DFT results

Q: What does HSE06 + transition-state theory with a kT/h prefactor give for a Si dangling bond (backed by three O) near the interface of SiO2 on Si(001) (model 3) (3.6 Å into the amorphous SiO2 from interface 2, total charge 0, reaction: Si-H + H′2 → Si-H′ + HH′) (remark: one path at one site in one model; this method missed its lab check)?
A: The log10 of the zero-point-corrected forward rate per second (at 125 °C) is -16.5, the log10 of the zero-point-corrected forward rate per second (at 400 °C) is -4.3, the log10 of the zero-point-corrected reverse rate per second (at 125 °C) is -22.0 and the log10 of the zero-point-corrected reverse rate per second (at 400 °C) is -7.5.

Task: estimate the HISS + transition-state theory with a kT/h prefactor result for a regular Si-O bond near the interface of nitrided SiO2 on 4H-SiC(11-20) (0.7 Å into the amorphous SiO2 from interface 1, total charge 0, reaction: Si-O + H2 → Si-H + H-O) (remark: one path at one site in one model; not checked against measurements).
Answer: log10 of the zero-point-corrected forward rate per second (at 125 °C) -20.6, log10 of the zero-point-corrected forward rate per second (at 400 °C) -6.7, log10 of the zero-point-corrected reverse rate per second (at 125 °C) 5.5 and log10 of the zero-point-corrected reverse rate per second (at 400 °C) 8.7

Task: estimate the r2SCAN + transition-state theory with a kT/h prefactor result for a Si dangling bond (backed by two Si and one Ge, a model of the Pb1 centre) near the interface of SiO2 on Si0.75Ge0.25(001) strained to Si (1.0 Å into the Si0.75Ge0.25 from interface 1, total charge 0, reaction: Si-H + HF → Si-F + H2) (remark: one path at one site in one model; the reactants have a lower arrangement; not checked against measurements).
Answer: log10 of the zero-point-corrected forward rate per second (at 125 °C) -4.9 and log10 of the zero-point-corrected forward rate per second (at 400 °C) 2.6

Q: What does HISS + transition-state theory with a kT/h prefactor give for a Si dangling bond (backed by three Si) near the interface of HfSiO4 on Si(001) (0.6 Å into the Si from interface 1, the upper (001) face of Si against HfSiO4, total charge 0, reaction: Si-H → bare Si + H in a nearby bond) (remark: one path at one site in one model; the same calculation in HSE06 missed its lab check)?
A: The log10 of the zero-point-corrected forward rate per second (at 125 °C) is -21.9, the log10 of the zero-point-corrected forward rate per second (at 400 °C) is -7.4, the log10 of the zero-point-corrected reverse rate per second (at 125 °C) is -0.4 and the log10 of the zero-point-corrected reverse rate per second (at 400 °C) is 5.2.

Task: estimate the HSE06 + transition-state theory with a kT/h prefactor result for a regular In-O bond near the interface of amorphous SiO2 on amorphous InGaZnO4 (1.8 Å into the amorphous InGaZnO4 from interface 1, total charge 0, reaction: among the atoms of In-O + HF, a step that breaks In-O, In-O, Zn-O, Zn-F, Zn-O and O-H and forms In-O, In-F, Zn-O, Zn-O and O-H) (remark: one path at one site in one model; a more direct path may be much lower; may include a change elsewhere in the stack; not checked against measurements).
Answer: log10 of the zero-point-corrected forward rate per second (at 125 °C) 0.5, log10 of the zero-point-corrected forward rate per second (at 400 °C) 5.8, log10 of the zero-point-corrected reverse rate per second (at 125 °C) -1.2 and log10 of the zero-point-corrected reverse rate per second (at 400 °C) 4.8

Q: What does r2SCAN + transition-state theory with a kT/h prefactor give for a near-interface Si dangling bond with three N back-bonds at Si₃N₄ on both polar faces of GaN (1.0 Å into the amorphous Si3N4 from interface 2, the N face, (000-1), of GaN against Si3N4, total charge 0, reaction: Si-H + HF → Si-F + H2) (remark: one path at one site in one model; not checked against measurements)?
A: The log10 of the zero-point-corrected forward rate per second (at 125 °C) is -10.8, the log10 of the zero-point-corrected forward rate per second (at 400 °C) is -0.9, the log10 of the zero-point-corrected reverse rate per second (at 125 °C) is -9.2 and the log10 of the zero-point-corrected reverse rate per second (at 400 °C) is 0.1.